Computed values

| Formula | Case | Method | Remark | Eel(reactant complex) − Eel(separated reactants) [kJ/mol] | ΔE_elec of TS1 (Si–O formation, 2 H transfers) vs. separated reactants [kJ/mol] | Electronic energy ΔE of the addition intermediate referenced to the free reactants [kJ/mol] | Electronic energy of TS2 (Si-O bond cleavage) relative to the separated reactants [kJ/mol] | Electronic energy of the exit-channel complex relative to the separated-reactant asymptote [kJ/mol] |
|---|---|---|---|---|---|---|---|---|
| Si-O bond-breaking step in wet etching of Al silicate by aqueous OH⁻ (cluster model Si(OH)3-OAl(OH)2(H2O)) | 3 further explicit waters, etchant at 1 mol/L, associative path | ωB97M-V/SMD//B3LYP-D4 | this method missed its lab check; includes the metal's uptake of water; the metal may hold too few waters; forms with a further bridge, which can be much lower, were left out | -161.7 | -49.1 | -107.1 | -101.2 | -140.5 |